PBEsol ΔSCF on r²SCAN+rVV10 geometries gives a surface Ru atom (bonded to 6 Al and 4 Ru, and to F of the adsorbate; level with the adsorbate-free surface's top heavy atom) beside intact adsorbed MoF6 on bare RuAl(110) surface (coverage 1.00 per nm²) (remark: its lab check passed, but had no case like this; partly dissociated, with a bond stretched by over 18%; at best metastable, as a reacted form is lower) a Ru 3d5/2 binding energy shift relative to the substrate peak of -0.03 eV.
PBEsol ΔSCF on r²SCAN+rVV10 geometries predicts that a Ru atom (in C14H17Ru; bonded to 10 C) of the adsorbed product of the step Ru(EtCp)2 → C14H17Ru* + H* (Ru(EtCp)2 dissociates at a C-H bond of an ethyl's CH3) on Ru(0001), with a quarter layer of O in hcp hollows (2×2) (coverage 0.99 per nm²) (remark: not checked against measurements; the product may have lower forms; less sure for a transition metal in a compound) has a core-level Ru 3d5/2 binding-energy shift (relative to Ru bonded to 10 C in gaseous Ru(EtCp)2, after adding the adsorbate-free surface's work function) of -0.09 eV.
RPBE ΔSCF on r²SCAN+rVV10 geometries predicts that a Ru atom (bonded to 8 C) of gaseous dicarbonyl(cyclopentadienyl)(ethyl)ruthenium (RuCpEt(CO)2) (isolated molecule) (remark: its lab check passed, but lacked some of these elements; less sure for a transition metal in a compound) has a core-level Ru 3d5/2 binding-energy shift (relative to Ru bonded to 10 C in gaseous RuCp2) of 1.41 eV.